Simulation summary

Crystal	Symmetry	Case	Method	Volume per atom [Å³/atom]
CuMo8	I4/mmm	+1.5% uniaxial strain along [110]	EAM (force field)	15.5